r2SCAN on HSE06 geometries run on monoclinic HfO2 in P21/c, Ag on Hf's site, charge 0, spin 1/2, about C1 symmetry, nucleus: O with 3 Hf at 2.06 to 2.16 Å and 1 O at 2.36 Å, 2.36 Å from the atom with the most spin finished: eQV_zz/h at the ¹⁷O nucleus = -2.81 MHz, net unpaired spin inside the atomic Voronoi polyhedron = 0.202 electrons